- AsNbO4 (space group P-1): rVV10 mean electron effective mass 2.60 m_e
- MgHg2Te3 (space group Cc): r2SCAN+D3(BJ) mean electron effective mass 0.07 m_e